DFT results

Randomly placed Mo atoms on Al sites in Mo3Al [Pm-3n] (12.0 per 100 lattice sites, or 48% of the Al sites) was studied in GGA-PBEsol, where its shortest Al–Al distance equals 4.24 Å, its closest Al···Mo contact equals 2.73 Å and its shortest Mo–Mo distance equals 2.44 Å. L10 PtZn was studied in RPBE//rev-vdW-DF2 (remark: not checked against measurements), where its ΔfH at T = 298 K within the harmonic approximation equals -0.552 eV atom⁻¹. O2 adsorbed on Al/Ir-terminated IrAl(110) was studied in rev-vdW-DF2 (remark: this method missed its lab check; some starts fell apart, so it may be short-lived), where its Ead (negative = bound) equals -1.30 eV and its formation energy relative to H2O(g) and H2(g) equals 3.56 eV. Within harmonic transition-state theory on r2SCAN+rVV10//rev-vdW-DF2, the reaction cyclo[C(CH3)(NCH3)N(CH3)Si]* → SiN(C(CH3)(NCH3))(CH3)* on Ir(111) (remark: the same calculation in rev-vdW-DF2 missed its lab check on barriers) is found to have a log10 kf(200 °C) in s⁻¹ of 7.0, a log10 kf(300 °C) in s⁻¹ of 8.0, a log10 kf(400 °C) in s⁻¹ of 8.7 and a log10 of the reverse rate coefficient in s⁻¹ at 300 °C of 6.2. Within r2SCAN-D4//ωB97X-D3(BJ), the gas-phase reaction CH3CH2OH + Si(OH)(OSiH3)3 → H2O + Si(OSiH3)3(OCH2CH3) (second reactant: a molecular model of a lone silanol; surface modeled: silica) (remark: not checked against measurements) is found to have a H(products) − H(reactants) at 298 K of -6.0 kJ/mol. Within r²SCAN, B2 IrLu (r2SCAN-relaxed structure) is found to have a ρ₀λ figure of merit in the constant-mean-free-path approximation of 19.7 ×10⁻¹⁶ Ω m². Within PBE0-D3(BJ)//ωB97X-D3(BJ), the gas-phase dissociative electron attachment e⁻ + LaO → La⁻ + O (remark: not checked against measurements; an atom's spin-orbit lowering may be too small) is found to have a thermochemical reaction threshold ΔE(0 K) of 7.26 eV. Within r2SCAN+rVV10//rev-vdW-DF2, Rh(CH3CH(CH2)CH3)(PF3)2/RhAl(110) (Al/Rh-terminated) (remark: the same calculation in rev-vdW-DF2 missed its lab check) is found to have a formation energy relative to Rh(s), CH4(g), HF(g), PH3(g) and H2(g) of -3.01 eV. Within r2SCAN+rVV10, the etch step HCl(g) → Cl (on 1 W) + H (on 1 O) (HCl splitting its H-Cl bond, starting over W and O) on bare m-WO3(001) surface (lateral cell area of 1.08 nm²) (remark: not checked against measurements) is found to have an intrinsic barrier from the adsorbed state of 0.02 eV, an ETS − E_separated reactants of -0.63 eV, a transition-state energy relative to the final state, ETS − EFS of 0.06 eV and an overall activation barrier (maximum energy increase from any state to a subsequent one) of 0.02 eV. Within r2SCAN+rVV10, the band of the bend of OH bonded to Si (the 2nd highest in wavenumber of 3 such; one mode per cell) at the reacting site after the step O-H* + Si(nPr)(OMe)3 → O-Si(nPr)(OMe)2* + MeOH on Q³ α-cristobalite SiO2(101) surface (4.9 SiOH nm⁻²) (lateral cell size 1.6 nm²) (remark: not checked against measurements; the product may have lower forms) is found to have an IR intensity per cell with the field normal to the surface of 5.4 km/mol. Within PBE0-D3(BJ)/SMD//B3LYP-D4, wet-chemical oxidation of the Si-H bond in SiH2F-H with aqueous PAA (peracetic acid) (3 extra explicit H2O, [etchant] = 1 M, multistep oxidation pathway) (remark: this method missed its lab check; the change with temperature is unreliable) is found to have a log10 of the per-bond transition state theory rate in s⁻¹ at 80 °C in 1 M etchant of 1.0. the gas-phase dissociation Mg(OMe) → Mg + OCH3 was studied in CCSD(T)//ωB97X-D3(BJ) (remark: not checked against measurements), where its bond strength (BDE, 0 K) equals 2.56 eV. Within r2SCAN+rVV10, initially clean GaN(10-10) after adsorption of 12.2 F atoms per nm² (lateral cell area of 0.99 nm²) (remark: a rebuilt layer, which a real surface needn't reach; from a provisional projection) is found to have an initial-state average ICOHP of the back bonds to N left unbroken, for surface Ga that gains 1 added F neighbours of -5.90 eV and a mean ICOHP of the intact Ga–N back bonds after modification, for surface Ga bonded to 1 added F of -6.27 eV. Within RPBE, Ir3/W(110) (unreacted with the surface) (remark: the same calculation in r2SCAN+rVV10 missed its lab check) is found to have an energy of the heaped or upright form less the flat-lying form of 2.60 eV. the gas-phase dissociation GaF3(CO)⁺ (in loosely held pieces) → GaF2(CO)⁺ + F was studied in ωB97M-V//ωB97X-D3(BJ) (remark: not checked against measurements; DFT may falsely share the charge between the ion's pieces), where its reaction energy for dissociation at 0 K equals 1.11 eV. polar o-HfO2 with 3.12% of the cations replaced by Ba and 1.56% of the O sites left vacant as compensation ((111)-oriented film at +3% epitaxial strain, biaxial, one Hf31BaO63 special quasirandom structure, uniform switching through the Pbcm phase, oxygen ions passing through the cation planes) was studied in GGA-PBEsol (remark: not checked against measurements), where its ferroelectric switching energy barrier equals 171.6 meV per formula unit, its total energy change on polarization reversal with the dopant configuration frozen equals 0.0 meV per formula unit and its switched charge density along c divided by two (Ps) equals 73.3 μC cm⁻².